Simulation summary

According to DLPNO-CCSD(T)/CBS//B3LYP-D4 plus ωB97M-V/SMD solvation, the aqueous cleavage of the Si-N bond of Si(NH2)2(OH)-NHSiH3 (a cluster model of silicon nitride) by HF with H3O⁺ (3 further explicit waters, etchant at 1 mol/L, its parts already together, an alternative to the lowest path found, associative path) (remark: this method missed its lab check; ωB97M-V's Si-N barriers are far below those from measured etch rates) has a free energy of activation ΔG_act (25 °C, max. rise from reactants or any prior minimum) of 45.4 kJ mol⁻¹. At the r2SCAN + Boltzmann transport with a constant relaxation time level, Heusler Ni2ZrIn (r2SCAN structure) (remark: this method missed its lab check on Hall coefficients for a constant mean free path; the mean Hall coefficient's sign depends on the scattering that is assumed) shows an ordinary R_H at 295 K (low-field limit, negative if electron-like) of 0.102 ×10⁻¹⁰ m³/C. At the RPBE level, Ir/Ir(111), single adatom at a B-type step with alternating Ir and Ta edge atoms (remark: the same calculation in r2SCAN+rVV10 missed its lab check on metal adatoms; the added element's arrangement is assumed) shows an adsorption energy at the step foot, relative to the free atom (negative = bound) of -5.945 eV. According to a mean-field microkinetic model on rev-vdW-DF2 (worse than guessing on published processes), thermal ALD of Ru on Ru(0001) from Ru(CH2CHCHCH2)(PhEt), then HCOOH (doses: 10 Pa for 2 s then 100 Pa for 10 s, with 5 s purges, PhEt: ethylbenzene) (remark: this model missed its lab check; the precursor already loosens a ligand as it lands; the model has no sink for the precursor's carbon, so any that stays limits growth; self-limited growth) has a net Ru deposition per ALD cycle at 400 °C of 1.7 atoms/nm². At the ωB97M-V without VV10//ωB97X-D3(BJ) level, gaseous ReO2H (name: hydridodioxorhenium) (remark: not checked against measurements; a ground state's spin is unsure) shows an α_iso (static, electronic) of 6.49 Å³. According to r2SCAN, an O atom (bonded to 2 In and 2 Ga at 1.89 to 2.31 Å) in InGaZnO4 in the amorphous phase (defect-free, quenched sample 2) (remark: such values missed their lab check; a learned potential made the glass) has a nuclear quadrupole coupling constant C_Q of ¹⁷O of -2.36 MHz and an asymmetry parameter η of the electric field gradient tensor of 0.52. According to a collision-limit estimate on ωB97M(2)//PBE0-D3(BJ), the gas-phase reaction [FeBr2]2 → 2 FeBr2 (remark: not checked against measurements; a ground state's spin is unsure) has a log10 k_∞ (s⁻¹), upper bound, 200 °C of 1.4, a log10 k_∞ (s⁻¹), upper bound, 300 °C of 4.4 and a log10 k_∞ (s⁻¹), upper bound, 400 °C of 6.5. At the r2SCAN level, vacancy-compensated Mg-doped Pca2₁ ZrO2, Mg on 3.12% of cation sites and vacancies on 1.56% of O sites ((111) film at -1% biaxial strain, one quasi-random Zr31MgO63 cell, single domain, axis 1 the long one and 3 along the polarization as counted from fluorite) (remark: not checked against measurements) shows a piezoelectric modulus d33,f of a laterally clamped film along the surface normal of -3.15 pm/V. At the LAK + Boltzmann transport with a constant mean free path level, Sr3Hg2 (P4/mbm) (r2SCAN structure) (remark: the same calculation in r2SCAN missed its lab check; a lower, magnetic state may exist; the mean Hall coefficient's sign depends on the scattering that is assumed) shows a low-field Hall coefficient R_0 for H ∥ a at T = 295 K of -4.42 ×10⁻¹⁰ m³/C, an ordinary Hall coefficient R_0 in the low-field limit (T = 295 K, H ∥ c, negative for electrons) of 4.46 ×10⁻¹⁰ m³/C and an ordinary Hall coefficient R_0 in the weak-field limit at 295 K, averaged over directions (negative for electron-like carriers) of -1.46 ×10⁻¹⁰ m³/C. At the RPBE level, the Ru monomer on a monolayer of Co strained pseudomorphically to Rh(111) (remark: the same calculation in r2SCAN+rVV10 missed its lab check on metal adatoms; it's partly embedded in the top layer; functionals disagree on its spin; the added element's arrangement is assumed) shows an energy of adsorption from the free atom (negative for stable adsorption) of -4.566 eV. At the DD-r2SCAN level, N on O's site next to N on O's site in bixbyite In2O3 (Ia-3) (in its lowest form at each charge) (remark: not checked against measurements) shows a relaxation volume of the defect with charge +2, electron chemical potential at the VBM of 7.3 Å³ and a relaxation volume (charge state +2, electron reservoir at the CBM) of 18.6 Å³. According to r2SCAN+rVV10, the reaction O-SiH(NMe2)2* + H2O → O-SiH(NMe2)(OH)* + HNMe2 (co-reactant's ligand exchange; following O-H* + SiH(NMe2)3 → O-SiH(NMe2)2* + HNMe2; the grafted Si is bonded to one O of the surface) on amorphous SiO2 with an areal OH density of 4.1 groups/nm² (1.45 nm² cell) (remark: not checked against measurements; one patch of a glass that a learned potential made; the by-product is still bonded) has an E_rxn with the gaseous product still adsorbed, relative to the separated reactants of -0.53 eV and an E_des of the gaseous product of 0.23 eV. According to binary-encounter-Bethe (BEB) theory on Hartree-Fock orbitals with an ωB97M-V threshold, gaseous Au(CO) (name: carbonylgold) (remark: not checked against measurements; Hartree-Fock's electronic state may differ from DFT's) has a total electron-impact ionization cross section Q_ion(8 eV) of 0.0526 Å², a total electron-impact ionization cross section Q_ion(10 eV) of 0.397 Å², a total electron-impact ionization cross section Q_ion(12 eV) of 0.717 Å², a total electron-impact ionization cross section Q_ion(15 eV) of 1.59 Å², a total electron-impact ionization cross section Q_ion(20 eV) of 3.18 Å² and a total electron-impact ionization cross section Q_ion(30 eV) of 5.66 Å². According to transition-state theory on rev-vdW-DF2//r2SCAN+rVV10, the reaction [C4H9N]H* + Hf(NMe2)4 → [C4H9N]Hf(NMe2)3* + HNMe2 (Hf(NMe2)4 = tetrakis(dimethylamido)hafnium) at a full inhibitor layer of butylamine (bound by BuNH2 + OH* → C4H10N* + H2O; 4.2 per nm²) on a-HfO2 slab with 6.7 surface OH per nm² (1.19 nm² cell, gas at 10 Pa) (remark: not checked against measurements; one patch of a glass that a learned potential made; with estimated vibrations) has a log10(net TOF / s⁻¹) at 150 °C, without competing reactions of -31.0, a log10(net TOF / s⁻¹) at 250 °C, without competing reactions of -26.5 and a log10(net TOF / s⁻¹) at 350 °C, without competing reactions of -23.5. According to CCSD(T)//ωB97X-D3(BJ), the gas-phase dissociative electron attachment e⁻ + PH2(SH) → PH(SH)⁻ + H (remark: not checked against measurements) has a thermodynamic threshold energy at 0 K of 1.86 eV. At the r2SCAN+rVV10//PBE0-D3(BJ) level, the gas-phase reaction CH3CH(CH3)NC(CH3)NC(CH3)CH3 → CH3CHNC(CH3)NC(CH3)CH3 + CH3 (remark: not checked against measurements) shows a ΔH_r(T = 298 K) of 267.0 kJ mol⁻¹. According to optB88-vdW//rev-vdW-DF2, SiCl2F2* → SiClF2* + Cl* on the Si-terminated NiSi2(111) surface (remark: not checked against measurements) has an energy of reaction with all species adsorbed separately of -0.87 eV. According to PBEsol ΔSCF on r2SCAN+rVV10 geometries, a surface Si atom (bonded to 3 N, and to S of the adsorbate; 0.1 Å below the adsorbate-free surface's top heavy atom) beside reacted H2S (split into SH (on Si) and H (on N)) on bare β-Si3N4 (0001) surface (coverage 0.67 per nm²) (remark: its lab check passed, but had no case like this; the surface is metastable, as it has a lower form; other products may be lower) has a Si 2p3/2 core-electron binding energy (CEBE) from the adsorbate-free substrate's vacuum level on a scale anchored to one measured line of 107.03 eV and a XPS chemical shift of Si 2p3/2 from the substrate component of 0.31 eV. At the HSE06-D3(BJ)//r2SCAN+rVV10 level, acetic acid adsorbed on amorphous WO3 with 4.1 OH per nm² (a model of tungsten's native oxide) (1.46 nm² cell) (remark: not checked against measurements; one patch of a glass that a learned potential made) shows a molecular adsorption energy (negative if bound) of -0.98 eV. According to RPBE on rescaled rev-vdW-DF2 geometries, a substitutional W impurity at a lattice site 3.0 Å beneath the (100) surface of Mo (remark: the same calculation in rev-vdW-DF2 missed its lab check on pure metals) has an E_f(W_Mo) with respect to solid W and Mo of 0.00 eV and a ΔE_seg (this site minus the equivalent site at 4.6 Å depth) of -0.02 eV. According to r2SCAN+rVV10, h-BN (monolayer, freestanding) with O_B and an adjacent H adatom (remark: the same atoms are lower as another defect; the conduction band edge is a weakly bound state; such values missed their lab check) has a (+/0) charge transition level below the CBM of 5.73 eV and a (0/-) charge transition level below the CBM of 1.74 eV. According to r2SCAN-D4//ωB97X-D3(BJ), gaseous AlH2(OiPr) (name: dihydrido(isopropoxo)aluminium) (remark: not checked against measurements) has a vertical ionization potential of 9.77 eV, an adiabatic ionisation energy of 9.13 eV, an adiabatic electron affinity of 0.33 eV and a vertical detachment energy of the anion of 1.09 eV. At the HISS level, a Ga dangling bond with two As and one O back-bond near the Al2O3/Ga-terminated GaAs(001) interface (0.8 Å into the GaAs from interface 1, the upper cation-terminated (001) face of GaAs against Al2O3, total charge 0, reaction: Ga-H + HF → Ga-F + H2) (remark: one path at one site in one model; a doubtful saddle; no saddle lies above both ends; not checked against measurements) shows an energy of the activated complex (ref. charge-neutral passivated site alone and free HF) of 0.79 eV. At the LAK level, Hf5Pd9P7 (Amm2) (r2SCAN structure, axes a < c < b) shows a ballistic conductance per unit area across the (111) plane of 0.166 ×10¹⁵ S/m².